Computed values

At the r²SCAN+rVV10 level, Zr2TaS6 (C2/m, #12) shows a distance between the nearest tantalum and sulfur atoms of 2.46 Å and a distance between the nearest zirconium and sulfur atoms of 2.54 Å.